Calculated properties

Al2PAs (space group R3m), Sn substituting for Al (next to 1 As and 3 P), 1 in 14 | PBE+D3 | energy of substitution: 2.0 eV
GaAlO₃ (space group R3c, #161), In atom occupying a Ga lattice site, 1 in 8 | PET-OMat-S (machine-learned potential) | energy of substitution: 1.2 eV
Pb2SSe (space group R-3m), Sb substituting for Se, 1 in 7 | optB88-vdW (remark: doubtful) | energy of substitution: 1.8 eV
1T-ZrTe2 (space group P-3m1), Bi substituting for Te, 1 in 18 | r2SCAN+D3(BJ) | energy of substitution: 1.7 eV
Ag₃In (space group Cmmm, #65), Pt atom occupying an Ag lattice site (site 2 of 2), under +0.5% of biaxial strain in the (110) plane, 1 in 24 | DFT (PBEsol) | energy of substitution: -0.5 eV
GeSb₂Te₄ (space group R3̄m, #166), Si atom occupying a Sb lattice site, 1 in 8 | PET-OMat-S (machine-learned potential) | energy of substitution: 0.4 eV
Si₃CGe₂ (space group Cm, #8), N atom occupying a C lattice site (site 1 of 2), 1 in 6 | DFT (r2SCAN) | energy of substitution: -1.1 eV
Fe₂CoNiB₄ (space group Pm, #6), Mo atom occupying a Fe lattice site (site 1 of 2), 1 in 8 | DFT (r2SCAN) (remark: doubtful: it includes the strain energy of another functional's geometry) | energy of substitution: 0.3 eV
rock-salt SrSe (space group Fm-3m), S substituting for Se, 1 in 16 | DFT (PBE) (remark: doubtful: it includes the strain energy of another functional's geometry) | energy of substitution: -0.1 eV
L10 PdAu (space group P4/mmm), In substituting for Pd, 1 in 16 | PET-MAD-S 1.6 (machine-learned potential) | energy of substitution: -1.4 eV
LiMgPdHg (space group F4̄3m, #216), Au atom occupying a Hg lattice site, 1 in 8 | rev-vdW-DF2 (remark: doubtful: it includes the strain energy of another functional's geometry) | energy of substitution: -0.2 eV
MoSSe (space group R3m), As substituting for S, under -3% of biaxial strain in the (0001) plane (on the ordered crystal's own axes), 1 in 12 | r2SCAN+D3(BJ)-ATM | energy of substitution: 2.3 eV
RbCd₄As₃ (space group R3̄m, #166), P atom occupying an As lattice site (8-fold site), 1 in 12 | DFT (PBEsol) | energy of substitution: 0.2 eV
alpha-PbF₂, Ga atom occupying a Pb lattice site, 1 in 8 | DFT (PBE) (remark: doubtful: it includes the strain energy of another functional's geometry) | energy of substitution: 1.5 eV
LiFeAs (space group P4/nmm), In substituting for Li, 1 in 8 | PET-OMat-S (machine-learned potential) | energy of substitution: 1.5 eV
ordered Ge₀.₈Si₀.₂ (space group I4̄m2, #119), Mn atom occupying a Si lattice site, 1 in 6 | DFT (LDA) (remark: doubtful: it includes the strain energy of another functional's geometry) | energy of substitution: 2.5 eV
NaMo3Se3 (space group P63/m), Li substituting for Na, 1 in 4 | DFT (PBE) (remark: doubtful: it includes the strain energy of another functional's geometry) | energy of substitution: 0.3 eV
TlCl (space group Cmcm, #63), Br atom occupying a Cl lattice site, 1 in 12 | SevenNet-0 (machine-learned potential) | energy of substitution: 0.2 eV
BaMg₁₄Ga (space group Amm2, #38), Cd atom occupying a Mg lattice site (site 1 of 7), 1 in 28 | DFT (PBEsol) (remark: doubtful: it includes the strain energy of another functional's geometry) | energy of substitution: -0.2 eV
NaZnSb (space group P4/nmm), Cu substituting for Zn, 1 in 8 | DFT (r2SCAN) | energy of substitution: 0.3 eV
Li₂InGa₂As (space group P3m1, #156), Ge atom occupying a Ga lattice site (next to 1 As, 3 In and 3 Li), 1 in 12 | PET-MAD-S 1.6 (machine-learned potential) | energy of substitution: 0.4 eV
Zr3S2Se4 (space group R3), Sb substituting for S (site 2 of 2), 1 in 8 | rev-vdW-DF2 (remark: doubtful: it includes the strain energy of another functional's geometry) | energy of substitution: 2.9 eV
ordered Mg₀.₅Zn₀.₅S₀.₅Se₀.₅ (space group P3m1, #156), Cl atom occupying a Se lattice site, 1 in 9 | PBE+D3 (remark: doubtful: it includes the strain energy of another functional's geometry) | energy of substitution: 1.1 eV
Cu₂NF (space group P4̄m2, #115), O atom occupying a N lattice site, 1 in 8 | DFT (PBEsol) | energy of substitution: -2.2 eV
PtSSe (space group C2/m, #12), Sb atom occupying a S lattice site, 1 in 12 | SevenNet-0 (machine-learned potential) (remark: doubtful: it includes the strain energy of another functional's geometry) | energy of substitution: -0.3 eV
A15 Nb₃Ir, Pd atom occupying an Ir lattice site, 1 in 8 | DFT (r2SCAN) | energy of substitution: 1.3 eV
GaAlP2 (space group R3m), Ge substituting for Al, 1 in 7 | DFT (PBE) | energy of substitution: 2.1 eV
AlIn2Ga2P5 (space group I-4m2), As substituting for P (next to 4 In), 1 in 25 | DFT (PBEsol) (remark: doubtful: it includes the strain energy of another functional's geometry) | energy of substitution: 0.2 eV
TiSi (space group Cmmm, #65), Sc atom occupying a Ti lattice site, 1 in 16 | r2SCAN+SOC (remark: doubtful: it includes the strain energy of another functional's geometry) | energy of substitution: 0.3 eV
B2 PdMn (space group Pm-3m), Co substituting for Mn, 1 in 16 | DFT (r2SCAN) (remark: doubtful: it includes the strain energy of another functional's geometry) | energy of substitution: 1.0 eV
YSc₂N₃ (space group C2/m, #12), C atom occupying a N lattice site (site 2 of 2), 1 in 15 | DFT (PBEsol) (remark: doubtful) | energy of substitution: 4.1 eV
ordered Sn₀.₅Ge₀.₅Se₂ (space group P2/m, #10), Sb atom occupying a Se lattice site (next to 2 Ge and 1 Sn), 1 in 16 | DFT (LDA) | energy of substitution: 0.6 eV